Crystal & Space group & Case & Method & Remark & Highest zone-center phonon frequency [cm⁻¹] \\
\hline
Ca6TiO8 & Fm-3m & - & DFT-PBEsol & without LO-TO splitting & 577 \\
RbBrF2 & P63/mmc & under +0.75% shear between [0001] and [1-100] & DFT-PBEsol & without LO-TO splitting & 507 \\
Ba2IrH5 & I4mm & - & SOGGA & without LO-TO splitting & 1923 \\
MgHfIrIn & F-43m & - & DFT (LDA) & without LO-TO splitting & 300 \\